Relaxed structures from a DFT study of these cases:
- an O vacancy with added F near the interface of Al-doped HfO2/SiO2 on Si(001)
- an O vacancy near the interface of Al-doped HfO2/SiO2 on Si(001)

They can include metastable forms and reference structures, such as a clean host or a free molecule. Learned potentials proposed many of the starting structures, and made any amorphous part.

A periodic cell (Al4H4Hf30O129Si122, charge +2), relaxed in r2SCAN:
289
Lattice="10.8885 0 0 0 10.8885 0 1.0586 -0.7859 38.2747" pbc="T T T"
O 8.317 8.004 -0.003
O 2.969 2.797 0.193
Si 9.4 9.187 0.244
Si 1.958 1.54 0.365
Si 9.943 4.229 0.429
Si 6.457 0.755 0.521
Si 1.221 6.497 0.482
Si 7.245 6.902 0.527
Si 4.112 3.847 0.639
Si 4.802 9.915 0.602
Si 0.218 2.591 1.656
Si 0.097 8.121 1.731
Si 8.31 10.76 1.687
Si 5.646 2.561 1.846
Si 8.404 5.341 1.83
Si 2.866 5.423 1.83
Si 5.676 8.112 1.808
Si 2.989 10.826 1.767
Si 9.711 1.253 3.013
Si 1.548 9.451 3.041
Si 1.53 3.964 3.119
Si 7.017 3.97 3.128
Si 4.268 6.767 3.128
Si 4.253 1.278 3.229
Si 9.71 6.746 3.177
Si 7.047 9.415 3.185
Si 0.186 -0.083 4.431
Si 2.885 2.649 4.549
Si 8.387 2.607 4.47
Si 0.189 5.343 4.506
Si 5.632 5.359 4.471
Si 2.891 8.111 4.483
Si 5.647 10.78 4.54
Si 8.36 8.067 4.578
Si 7.013 1.275 5.849
Si 4.275 4.013 5.849
Si 1.556 6.716 5.839
Si 9.743 9.452 5.846
Si 1.519 1.264 5.856
Si 9.71 3.983 5.857
Si 6.974 6.698 5.882
Si 4.254 9.436 5.876
Si 2.889 -0.087 7.244
Si 8.366 -0.091 7.216
Si 5.634 2.639 7.212
Si 11.063 2.625 7.244
Si 8.344 5.336 7.247
Si 2.918 5.364 7.22
Si 11.075 8.069 7.216
Si 5.609 8.066 7.252
Si 4.273 1.284 8.58
Si 9.698 1.258 8.59
Si 1.56 3.998 8.572
Si 6.977 3.978 8.596
Si 4.252 6.703 8.605
Si 9.708 6.722 8.59
Si 1.522 9.422 8.584
Si 6.994 9.448 8.571
Si 11.093 5.357 9.949
Si 5.645 -0.074 9.957
Si 11.037 -0.122 9.964
Si 2.909 2.638 9.966
Si 8.324 2.596 9.959
Si 5.62 5.341 9.97
Si 2.876 8.068 9.954
Si 8.335 8.091 9.967
Si 9.714 3.964 11.241
Si 4.256 9.436 11.25
Si 1.532 1.236 11.271
Si 4.277 3.984 11.344
Si 1.535 6.725 11.348
Si 6.955 6.738 11.307
Si 6.994 1.258 11.379
Si 9.664 9.449 11.37
Si 2.919 -0.107 12.64
Si 11.026 2.568 12.628
Si 8.382 5.348 12.585
Si 5.634 2.63 12.746
Si 2.935 5.375 12.705
Si 5.545 8.099 12.682
Si 11.039 8.086 12.722
Si 8.306 -0.111 12.819
Si 1.538 3.943 13.891
Si 4.255 1.228 14.048
Si 7.014 4.079 13.997
Si 9.661 6.699 14.027
Si 1.572 9.43 14.02
Si 9.704 1.274 14.135
Si 4.249 6.732 14.134
Si 6.867 9.401 14.133
Si 10.902 5.084 15.232
Si 7.844 7.581 15.237
Si 2.709 2.476 15.29
Si 6.143 5.865 15.284
Si 0.561 0.187 15.357
Si 8.58 2.987 15.368
Si 2.987 8.237 15.522
Si 5.215 10.496 15.505
O 9.768 4.037 15.745
O 1.601 1.368 15.779
O 4.105 9.359 15.923
H 3.312 3.138 16.471
O 0.858 5.54 16.526
H 8.196 7.934 16.628
O 11.136 10.309 16.747
O 7.875 2.626 16.778
O 5.85 5.431 16.816
O 5.656 0.314 16.88
O 2.285 7.657 16.881
Si 1.184 6.681 17.623
O 9.859 1.367 17.881
O 10.685 7.452 17.924
Si 10.549 -0.063 18.169
Si 8.423 2.035 18.195
Si 5.48 5.476 18.387
Si 6.023 0.103 18.465
O 3.996 4.856 18.502
O 9.469 9.711 18.597
O 7.391 0.928 18.674
O 6.307 9.419 18.68
O 1.723 5.96 18.963
O 5.593 6.972 18.975
O 8.171 7.545 18.969
Si 9.672 8.15 18.989
O 6.484 4.534 19.191
O 0.785 0.085 19.317
O 8.611 3.144 19.349
O 4.902 0.673 19.463
Si 6.694 8.065 19.467
Si 2.808 4.912 19.6
O 2.207 3.433 19.915
Si 7.61 4.07 20.225
O 10.355 8.065 20.438
O 8.496 5.337 20.758
Si 11.444 0.598 20.866
O 9.794 0.929 20.941
O 3.412 5.494 20.985
O 6.676 8.24 21.062
O 7.016 0.224 21.277
Si 1.944 2.514 21.27
Hf 5.005 0.787 21.457
O 6.884 3.291 21.45
Si 8.498 0.506 21.81
O 0.828 10.252 21.909
O 3.395 2.1 21.969
O 3.982 10.215 22.137
Si 9.017 5.823 22.203
O 1.991 7.886 22.172
O 1.11 3.372 22.331
Hf 10.899 8.433 22.27
O 10.628 5.822 22.447
Al 7.557 8.657 22.473
O 8.932 9.909 22.521
O 8.804 7.394 22.636
Hf 3.174 6.454 22.656
O 8.298 1.453 23.135
O 5.54 1.497 23.345
O 8.225 4.855 23.25
Hf 6.918 2.989 23.441
Al 11.493 4.601 23.403
O 4.354 7.79 23.418
Hf 2.892 9.47 23.558
O 1.97 5.626 24.021
O 6.947 9.08 24.068
O 0.807 8.747 24.217
O 5.143 3.804 24.335
Hf 3.833 2.099 24.417
O 2.6 0.416 24.533
Hf 8.608 -0.183 24.643
O 10.396 3.919 24.613
O 10.371 0.697 24.652
O 2.22 3.245 24.914
Hf 5.585 8 25.22
Hf 8.729 5.204 25.263
O 6.935 6.258 25.253
Hf 11.269 2.218 25.43
O 7.567 3.493 25.368
O 3.942 9.339 25.359
O 4.295 6.297 25.697
O 10.245 6.375 25.685
O 7.585 0.925 25.787
Hf 2.487 5.135 26.027
Hf 11.04 8.213 26.031
O 9.311 9.373 25.995
Hf 5.691 4.789 26.113
O 4.318 1.491 26.294
Hf 2.972 -0.139 26.657
O 1.513 1.404 26.879
O 3.915 4.104 26.974
O 1.555 6.792 26.955
O 6.344 8.569 27.009
Hf 8.08 2.281 27.149
O 10.075 2.319 27.126
O 0.981 4.279 27.14
O 1.479 9.353 27.099
O 8.691 4.742 27.327
O 6.28 3.279 27.543
O 9.976 7.685 27.826
O 6.138 5.913 27.858
Hf 10.454 5.686 27.98
Hf 8.693 9.296 27.994
O 3.88 9.1 28.177
O 7.962 0.393 28.28
Hf 4.437 2.458 28.28
O 3.159 0.785 28.526
Hf 0.969 2.603 28.5
Hf 2.092 7.988 28.61
Hf 5.637 7.725 28.712
O 3.653 6.653 28.995
O 10.212 10.002 29.026
O 2.75 3.337 29.181
Hf 7.112 4.744 29.153
O 7.649 8.288 29.34
O 7.971 2.854 29.395
O 5.455 0.969 29.453
O 10.82 4.095 29.46
O 11.69 6.59 29.574
O 5.223 3.933 29.784
O 8.939 5.79 29.754
Hf 3.888 -0.529 29.872
Hf 7.425 1.091 30.04
O 1.903 9.489 30.078
Hf 3.589 5.037 30.164
O 11.72 1.503 30.272
O 6.469 6.345 30.428
O 5.073 8.72 30.464
Hf 10.968 -0.424 30.715
Al 8.105 7.117 30.721
Hf 10.935 5.363 31.014
O 8.931 0.197 31.108
O 1.974 4.864 31.442
O 3.83 -0.016 31.764
O 6.581 0.355 31.81
O 4.053 6.151 31.772
Al 1.225 2.204 31.881
O 9.488 6.634 32.028
O 7.504 8.272 31.989
Hf 5.449 7.636 32.222
O 10.114 9.186 32.221
O 10.884 3.471 32.341
O 0.956 7.093 32.524
Si 5.165 0.037 32.629
O 11.479 0.666 32.619
O 2.749 2.486 32.646
Hf 7.989 10.051 32.711
Si 10.396 7.718 32.882
O 7.283 3.458 33.13
Hf 2.563 6.023 33.209
O 6.288 6.072 33.197
O 5.668 9.501 33.212
O 3.537 7.996 33.351
O 5.115 1.386 33.506
O 4.689 3.94 33.502
O 9.168 1.423 33.591
Si 3.945 2.502 33.702
Si 6.19 4.573 33.713
Si 10.705 0.952 34.017
Si 10.962 3.735 34.004
Si 8.307 2.734 34.185
O 1.069 4.94 34.2
O 10.124 7.992 34.484
O 11.415 2.272 34.64
O 9.426 3.867 34.55
O 7.619 -0.456 34.665
O 3.488 -0.441 34.662
Si 3.226 8.855 34.697
O 10.691 -0.33 34.987
O 3.486 5.845 34.99
O 1.649 8.632 35.01
O 3.519 2.135 35.248
O 6.578 4.593 35.278
O 7.503 2.075 35.421
Si 11.03 9.017 35.403
Si 7.082 0.544 35.808
Si 3.897 0.65 35.81
O 4.061 8.216 35.933
O 5.479 0.482 36.169
Si 3.906 6.638 36.299
Si 6.351 4.945 36.8
O 5.284 6.135 36.99
O 10.846 8.896 37.012
O 2.923 0.26 37.082
O 7.851 0.242 37.222
H 10.347 2.899 37.49
O 7.742 5.406 37.466
O 2.789 6.526 37.469
H 5.575 8.807 37.467
O 5.847 3.617 37.564
O 1.233 4.562 38.254

A periodic cell (Al4H4Hf30O129Si122, charge +2), relaxed in r2SCAN:
289
Lattice="10.8885 0 0 0 10.8885 0 1.0586 -0.7859 38.2747" pbc="T T T"
O 8.334 8.024 0
O 2.994 2.809 0.162
Si 9.422 9.199 0.266
Si 1.976 1.561 0.387
Si 9.973 4.257 0.446
Si 6.479 0.773 0.54
Si 1.246 6.516 0.505
Si 7.267 6.922 0.539
Si 4.129 3.86 0.642
Si 4.826 9.938 0.619
Si 0.248 2.622 1.668
Si 0.128 8.148 1.738
Si 8.342 10.788 1.687
Si 3.018 -0.031 1.78
Si 5.672 2.591 1.844
Si 2.898 5.444 1.832
Si 8.433 5.37 1.837
Si 5.705 8.136 1.816
Si 9.74 1.284 3.019
Si 1.577 9.485 3.048
Si 1.563 3.996 3.131
Si 7.045 4 3.129
Si 4.297 6.795 3.134
Si 4.287 1.313 3.238
Si 9.739 6.779 3.186
Si 7.08 9.446 3.19
Si 0.222 -0.043 4.434
Si 5.687 -0.067 4.538
Si 8.422 2.648 4.467
Si 0.227 5.385 4.506
Si 5.671 5.397 4.471
Si 2.927 8.15 4.48
Si 2.924 2.689 4.552
Si 8.399 8.108 4.579
Si 7.051 1.32 5.848
Si 1.594 6.763 5.838
Si 9.781 9.496 5.848
Si 1.558 1.307 5.857
Si 9.747 4.028 5.854
Si 4.317 4.057 5.851
Si 7.012 6.741 5.881
Si 4.292 9.48 5.871
Si 2.936 -0.037 7.238
Si 8.41 -0.038 7.209
Si 0.219 2.679 7.235
Si 5.68 2.688 7.209
Si 2.966 5.421 7.209
Si 8.389 5.388 7.242
Si 0.233 8.121 7.213
Si 5.653 8.118 7.242
Si 4.319 1.337 8.577
Si 9.745 1.313 8.581
Si 7.023 4.033 8.591
Si 1.608 4.061 8.556
Si 4.299 6.761 8.598
Si 9.758 6.776 8.586
Si 1.569 9.478 8.58
Si 7.037 9.506 8.56
Si 2.958 2.709 9.943
Si 8.381 2.66 9.945
Si 11.155 5.42 9.94
Si 2.93 8.13 9.943
Si 8.387 8.158 9.947
Si 11.091 -0.054 9.951
Si 5.697 -0.016 9.951
Si 5.67 5.405 9.958
Si 9.782 4.022 11.227
Si 4.304 9.499 11.247
Si 1.58 1.323 11.252
Si 4.32 4.053 11.329
Si 1.598 6.792 11.344
Si 7.015 6.805 11.286
Si 7.053 1.326 11.362
Si 9.716 9.516 11.35
Si 8.46 5.427 12.543
Si 2.973 -0.006 12.603
Si 11.085 2.639 12.632
Si 5.693 2.708 12.711
Si 2.99 5.439 12.706
Si 5.611 8.158 12.661
Si 11.099 8.165 12.698
Si 8.378 -0.029 12.797
Si 1.586 4.021 13.912
Si 7.093 4.155 13.938
Si 4.318 1.316 14.02
Si 9.735 6.769 14.004
Si 1.601 9.562 13.975
Si 9.766 1.345 14.15
Si 4.327 6.786 14.132
Si 6.937 9.486 14.088
Si 10.935 5.153 15.247
Si 6.272 5.94 15.233
Si 7.922 7.679 15.185
Si 2.776 2.543 15.276
Si 8.62 3.061 15.339
Si 5.294 -0.307 15.447
Si 0.613 0.271 15.405
Si 3.054 8.371 15.373
O 1.677 1.442 15.796
O 9.797 4.112 15.778
O 4.179 9.449 15.851
H 3.399 3.199 16.449
O 0.868 5.659 16.558
H 8.249 8.015 16.586
O 7.842 2.668 16.711
O 2.249 7.87 16.706
O 6.211 5.457 16.798
O 11.189 10.457 16.839
O 5.72 0.352 16.855
Si 1.172 6.947 17.479
O 10.667 7.659 17.821
O 9.791 1.466 17.892
O 4.02 5.185 18.102
Si 10.544 0.087 18.237
Si 8.349 2.129 18.158
Si 5.59 5.579 18.268
Si 6.019 0.135 18.445
O 7.297 1.08 18.73
O 6.43 9.485 18.679
O 9.486 9.834 18.677
O 1.832 6.424 18.878
O 5.652 7.058 18.887
O 8.22 7.589 18.944
Si 9.688 8.255 18.968
Si 2.855 5.24 19.184
O 8.516 3.29 19.263
O 6.265 4.558 19.301
O 0.704 0.323 19.448
O 4.822 0.553 19.424
Si 6.754 8.113 19.442
O 2.159 3.787 19.496
Si 7.494 4.078 20.228
O 10.36 8.052 20.413
O 3.51 5.301 20.753
O 8.361 5.335 20.808
Si 11.239 0.77 21.012
O 9.545 0.938 20.978
Si 2.755 3.645 21.011
O 6.689 8.194 21.047
O 6.823 0.191 21.322
O 3.728 2.468 21.343
Hf 4.868 0.772 21.402
O 6.847 3.204 21.441
Si 8.3 0.447 21.858
O 0.638 10.308 21.945
O 1.837 7.817 22.077
O 1.923 4.229 22.243
Hf 10.799 8.515 22.243
O 3.783 10.243 22.152
Si 8.986 5.678 22.252
O 10.548 5.451 22.53
Al 7.533 8.495 22.499
O 8.793 9.838 22.524
Hf 2.895 6.321 22.567
O 8.849 7.285 22.665
O 8.081 1.322 23.235
O 8.086 4.77 23.281
O 5.233 1.53 23.411
Hf 6.758 2.937 23.423
O 4.113 7.558 23.444
Al 0.733 4.434 23.565
Hf 2.814 9.418 23.605
O 6.862 8.915 24.073
O 1.833 5.777 24.224
O 0.781 8.703 24.215
O 5.086 3.84 24.316
O 2.623 0.387 24.632
O 10.317 3.734 24.593
Hf 8.466 -0.306 24.688
O 10.251 0.539 24.676
O 1.965 3.23 24.682
Hf 3.8 2.162 24.802
Hf 5.484 7.859 25.232
Hf 8.686 5.048 25.255
O 6.885 6.135 25.288
Hf 11.168 2.05 25.442
O 7.47 3.368 25.383
O 3.876 9.217 25.368
O 10.156 6.257 25.777
O 7.527 0.803 25.89
O 4.246 6.2 25.886
Hf 10.994 8.109 26.018
O 9.242 9.242 26.018
Hf 5.667 4.691 26.145
Hf 2.427 5.136 26.063
O 4.421 1.231 26.469
O 3.819 3.707 26.618
Hf 2.944 -0.267 26.718
O 1.596 1.438 26.83
O 1.522 6.751 26.98
O 6.196 8.447 26.992
O 1.389 9.295 27.108
Hf 8.036 2.208 27.198
O 10.054 2.182 27.169
O 0.927 4.237 27.153
O 8.633 4.594 27.341
O 6.214 3.2 27.588
O 6.067 5.807 27.9
O 10.014 7.643 27.885
Hf 10.376 5.608 28.005
Hf 8.728 9.25 28.042
O 3.786 9.054 28.201
O 7.925 0.316 28.339
Hf 4.405 2.334 28.345
Hf 0.964 2.553 28.504
O 3.042 0.728 28.615
Hf 1.999 7.93 28.646
Hf 5.574 7.644 28.721
O 3.589 6.583 29.006
O 2.747 3.358 29.104
O 10.222 9.994 29.051
Hf 7.061 4.665 29.196
O 7.616 8.215 29.31
O 7.928 2.78 29.422
O 5.395 0.888 29.493
O 10.795 4.026 29.479
O 11.652 6.511 29.598
O 8.891 5.724 29.749
O 5.184 3.848 29.834
Hf 3.816 -0.603 29.928
Hf 7.385 1.023 30.085
O 1.849 9.42 30.136
Hf 3.568 4.99 30.215
O 11.716 1.487 30.301
O 6.43 6.287 30.439
O 5.029 8.656 30.467
Al 8.066 7.065 30.722
Hf 10.946 -0.44 30.766
Hf 10.911 5.299 31.044
O 8.908 0.157 31.137
O 1.954 4.801 31.46
O 3.802 -0.084 31.813
O 6.551 0.291 31.839
O 4.024 6.119 31.803
Al 1.214 2.185 31.914
O 9.456 6.596 32.021
O 7.473 8.239 31.977
Hf 5.419 7.604 32.25
O 10.094 9.143 32.233
O 10.865 3.444 32.374
O 0.92 7.027 32.528
O 11.461 0.643 32.64
Si 5.139 -0.008 32.676
O 2.75 2.458 32.654
Hf 7.968 10 32.746
Si 10.369 7.671 32.891
O 7.277 3.444 33.13
Hf 2.544 5.996 33.249
O 6.273 6.05 33.202
O 3.51 7.981 33.349
O 5.653 9.454 33.252
O 5.108 1.366 33.506
O 4.684 3.919 33.526
O 9.151 1.406 33.602
Si 3.94 2.48 33.721
Si 6.187 4.554 33.733
Si 10.679 0.925 34.039
Si 10.947 3.704 34.043
Si 8.288 2.716 34.198
O 1.064 4.901 34.232
O 10.104 7.951 34.491
O 9.41 3.843 34.575
O 7.605 -0.481 34.68
O 3.466 -0.447 34.668
O 11.401 2.238 34.662
Si 3.207 8.846 34.699
O 10.655 -0.371 34.982
O 3.484 5.847 35.004
O 1.627 8.606 34.984
O 3.511 2.116 35.259
O 6.606 4.589 35.284
O 7.469 2.053 35.415
Si 11.013 8.983 35.412
Si 7.069 0.523 35.827
Si 3.88 0.632 35.837
O 4.056 8.22 35.924
O 5.465 0.453 36.166
Si 3.92 6.645 36.312
Si 6.379 4.958 36.809
O 5.314 6.156 36.964
O 10.862 8.884 37.015
O 2.912 0.253 37.105
O 7.854 0.242 37.225
H 10.376 2.923 37.507
O 7.766 5.425 37.469
O 2.815 6.54 37.483
H 5.598 8.831 37.482
O 5.862 3.635 37.562
O 1.26 4.588 38.255

A periodic cell (Al4H4Hf30O129Si122, charge +1, net moment 1 μB), relaxed in r2SCAN:
289
Lattice="10.8885 0 0 0 10.8885 0 1.0586 -0.7859 38.2747" pbc="T T T"
O 3 2.791 0.119
Si 9.408 9.196 0.288
Si 1.968 1.558 0.399
Si 9.978 4.25 0.456
Si 1.237 6.507 0.522
Si 7.265 6.92 0.534
Si 6.468 0.77 0.553
Si 4.115 3.852 0.645
Si 4.829 9.932 0.629
Si 0.249 2.616 1.671
Si 0.12 8.138 1.735
Si 8.333 10.783 1.686
Si 3.013 -0.037 1.774
Si 5.661 2.59 1.838
Si 2.894 5.433 1.828
Si 8.43 5.366 1.824
Si 5.71 8.125 1.816
Si 9.743 1.272 3.024
Si 1.58 9.47 3.05
Si 1.566 3.985 3.143
Si 7.049 3.988 3.126
Si 4.301 6.779 3.136
Si 4.287 1.3 3.243
Si 9.737 6.765 3.193
Si 7.081 9.435 3.201
Si 0.229 -0.059 4.425
Si 5.688 -0.078 4.531
Si 8.426 2.638 4.461
Si 2.929 2.675 4.547
Si 0.23 5.375 4.499
Si 5.678 5.381 4.463
Si 2.932 8.134 4.475
Si 8.403 8.093 4.574
Si 7.061 1.303 5.849
Si 4.329 4.038 5.85
Si 1.603 6.744 5.841
Si 9.794 9.478 5.846
Si 1.565 1.288 5.857
Si 9.756 4.013 5.855
Si 7.019 6.723 5.883
Si 4.301 9.462 5.873
Si 2.945 -0.054 7.228
Si 8.426 -0.057 7.194
Si 0.23 2.661 7.223
Si 5.692 2.671 7.2
Si 2.98 5.4 7.199
Si 8.398 5.369 7.233
Si 0.245 8.106 7.205
Si 5.663 8.097 7.231
Si 4.333 1.316 8.575
Si 9.761 1.292 8.577
Si 1.627 4.033 8.551
Si 7.036 4.013 8.591
Si 4.314 6.736 8.596
Si 9.771 6.756 8.582
Si 1.585 9.46 8.581
Si 7.06 9.479 8.551
Si 11.108 -0.071 9.941
Si 5.722 -0.041 9.922
Si 8.399 2.637 9.93
Si 2.974 2.682 9.937
Si 0.288 5.4 9.913
Si 2.951 8.109 9.929
Si 8.4 8.131 9.938
Si 5.684 5.381 9.951
Si 9.809 4.002 11.208
Si 4.346 9.469 11.233
Si 1.606 1.29 11.263
Si 7.07 1.296 11.347
Si 4.338 4.026 11.331
Si 1.62 6.763 11.327
Si 7.033 6.773 11.293
Si 9.737 9.49 11.342
Si 8.484 5.391 12.522
Si 3.022 -0.051 12.578
Si 11.118 2.638 12.605
Si 5.715 2.669 12.695
Si 3.012 5.424 12.693
Si 5.632 8.131 12.662
Si 11.124 8.132 12.67
Si 8.388 -0.061 12.778
Si 1.607 4.022 13.916
Si 7.123 4.109 13.926
Si 4.346 1.277 14.022
Si 9.756 6.742 13.981
Si 1.67 9.486 13.951
Si 9.786 1.33 14.102
Si 4.338 6.763 14.146
Si 6.955 9.458 14.107
Si 0.672 0.256 15.243
Si 2.804 2.527 15.24
Si 10.946 5.153 15.237
Si 6.291 5.897 15.19
Si 7.94 7.629 15.171
Si 8.662 3.031 15.314
Si 3.071 8.311 15.441
Si 5.301 10.537 15.453
O 1.695 1.422 15.756
O 9.821 4.094 15.768
O 4.186 9.416 15.915
H 3.413 3.164 16.435
O 0.787 5.669 16.604
H 8.282 7.901 16.594
O 7.953 2.631 16.741
O 11.263 10.38 16.672
O 6.242 5.401 16.761
O 2.309 7.78 16.82
O 5.756 0.308 16.873
Si 1.275 6.812 17.608
O 9.962 1.449 17.91
Si 10.605 -0.007 18.028
Si 8.482 2.067 18.153
O 4.165 5.053 18.246
Si 5.701 5.538 18.25
O 10.838 7.58 18.177
O 9.42 9.81 18.349
Si 6.09 0.141 18.444
O 7.434 0.997 18.704
O 5.765 7.039 18.826
O 6.437 9.49 18.787
O 1.916 6.143 18.943
Si 9.69 8.352 18.962
O 8.298 7.613 19.184
O 0.725 -0.105 19.339
O 6.526 4.599 19.256
O 4.919 0.663 19.439
O 8.658 3.14 19.352
Si 3.103 5.161 19.443
Si 6.752 8.102 19.512
O 2.578 3.647 19.782
Si 7.65 4.035 20.229
O 10.314 8.765 20.495
Si 10.919 10.369 20.735
O 8.626 5.224 20.809
O 3.788 5.747 20.8
O 9.677 0.536 20.933
O 6.61 8.158 21.117
Si 2.226 3.009 21.231
O 6.886 0.17 21.296
Hf 4.919 0.693 21.412
O 6.898 3.265 21.455
Si 8.354 0.377 21.86
O 3.429 2.128 21.918
O 0.854 9.974 22.054
O 3.943 10.079 22.133
O 1.95 4.316 22.21
O 1.956 7.58 22.187
Si 9.054 5.671 22.279
Hf 10.939 8.029 22.477
Al 7.502 8.498 22.529
O 10.662 5.731 22.633
Hf 3.192 6.143 22.616
O 8.843 7.289 22.568
O 8.738 9.824 22.633
O 8.23 1.399 23.131
O 5.438 1.438 23.343
O 8.168 4.787 23.294
Hf 6.825 2.93 23.424
O 4.256 7.559 23.501
Hf 2.893 9.289 23.535
Al 0.863 4.454 23.65
O 6.883 8.914 24.12
O 5.038 3.787 24.295
O 0.702 8.564 24.259
Hf 3.731 2.028 24.398
O 2.014 5.66 24.353
O 2.61 0.256 24.505
O 1.904 3.011 24.476
O 10.341 3.809 24.561
Hf 8.474 -0.283 24.673
O 10.268 0.528 24.669
Hf 8.701 5.1 25.302
O 6.892 6.152 25.284
Hf 5.533 7.906 25.3
Hf 11.132 2.076 25.41
O 7.47 3.413 25.373
O 3.905 9.224 25.381
O 10.177 6.333 25.683
O 7.479 0.865 25.809
O 4.303 6.315 25.948
O 9.182 9.32 26.047
Hf 5.647 4.684 26.131
Hf 10.893 8.189 26.136
O 4.251 1.415 26.264
Hf 2.484 5.341 26.268
Hf 2.923 -0.217 26.633
O 1.503 1.414 26.81
O 3.823 3.956 26.856
O 10.004 2.244 27.146
O 0.927 4.271 27.123
O 1.392 6.825 27.103
O 6.323 8.512 27.08
O 1.391 9.334 27.131
Hf 8 2.209 27.178
O 8.642 4.65 27.345
O 6.202 3.203 27.556
O 9.787 7.602 27.829
O 6.085 5.821 27.889
Hf 10.374 5.637 28.04
Hf 8.533 9.231 28.043
O 3.807 9.026 28.208
O 7.867 0.343 28.308
Hf 4.349 2.393 28.269
O 3.087 0.719 28.504
Hf 0.905 2.585 28.478
Hf 2.005 8.001 28.721
Hf 5.557 7.632 28.757
O 3.524 6.541 28.986
O 10.106 9.896 29.051
O 2.694 3.311 29.153
Hf 7.038 4.676 29.203
O 5.375 0.913 29.449
O 7.916 2.798 29.401
O 7.54 8.221 29.41
O 10.792 4.084 29.465
O 11.551 6.616 29.627
O 5.158 3.84 29.802
O 8.85 5.72 29.804
Hf 3.851 -0.557 29.889
Hf 7.345 1.056 30.077
O 1.833 9.494 30.119
O 11.64 1.486 30.248
Hf 3.544 4.973 30.235
O 6.375 6.27 30.445
O 4.973 8.651 30.482
Hf 10.861 -0.443 30.73
Al 8.01 7.051 30.79
O 8.855 0.177 31.11
Hf 10.864 5.348 31.073
O 1.906 4.845 31.439
O 3.765 -0.051 31.77
O 6.499 0.311 31.818
O 3.974 6.141 31.796
Al 1.155 2.181 31.874
O 7.41 8.235 32.028
O 9.399 6.604 32.068
O 10.027 9.156 32.223
O 10.817 3.455 32.329
Hf 5.357 7.627 32.288
O 11.753 7.056 32.518
O 11.399 0.647 32.599
O 2.689 2.479 32.618
Si 5.083 0.026 32.665
Hf 7.906 10.02 32.753
Si 10.317 7.699 32.912
O 7.213 3.447 33.11
O 6.212 6.056 33.204
O 5.6 9.494 33.247
Hf 2.498 6.025 33.254
O 3.464 8.009 33.346
O 5.053 1.408 33.47
O 4.616 3.943 33.512
O 9.099 1.411 33.57
Si 3.87 2.501 33.705
Si 6.129 4.557 33.737
Si 10.629 0.93 34.01
Si 10.894 3.711 34.005
Si 8.232 2.722 34.178
O 1.003 4.917 34.184
O 9.359 3.851 34.529
O 10.058 7.978 34.503
O 11.357 2.248 34.613
O 7.564 -0.471 34.67
O 3.42 -0.424 34.652
Si 3.159 8.871 34.707
O 10.617 -0.355 34.961
O 3.43 5.877 34.993
O 1.579 8.621 34.966
O 3.447 2.126 35.236
O 6.573 4.577 35.275
O 7.433 2.053 35.398
Si 10.974 9.005 35.434
Si 7.03 0.529 35.837
Si 3.829 0.65 35.842
O 4.014 8.236 35.916
O 5.421 0.471 36.126
Si 3.887 6.658 36.317
Si 6.362 4.963 36.81
O 5.301 6.171 36.913
O 10.841 8.911 37.025
O 2.872 0.257 37.1
O 7.816 0.242 37.219
O 7.75 5.438 37.449
H 10.385 2.909 37.514
O 2.798 6.536 37.485
H 5.617 8.834 37.484
O 5.836 3.646 37.554
O 1.263 4.577 38.238
O 9.389 7.233 38.245
